Formula  System  Method  Remark  Result
the product complex of the gas-phase protolysis ReF6 + N2H4 → Re(NH2NH)F5 + HF  doublet  ωB97X-D3(BJ)  spin-contaminated  scissile Re–F bond distance 3.72 Å; bond order (Mayer) of the Re–F bond broken on going from reactants to products 0.03; scissile H–N bond distance 2.70 Å; bond order (Mayer) of the H–N bond broken on going from reactants to products 0.00; Re–N distance (bond formed in the reaction) 2.00 Å; Re-N Mayer bond order (bond formed by the reaction) 0.98
the gas-phase ligand exchange ReF6 + AlH3 → ReHF5 + AlH2F  -  ωB97X-D3(BJ)  -  length of the first reactant's rhenium–fluorine bond undergoing reaction 1.82 Å; Mayer bond order of the first reactant's reacting rhenium–fluorine bond 1.07; Hirshfeld partial charge on the Re atom of the first reactant 0.92 e; r(Al-H) for the reacting bond of reactant 2 1.59 Å; Mayer bond order of the reacting Al-H bond in the second reactant 0.95; Hirshfeld charge of the aluminum atom in the second reactant 0.49 e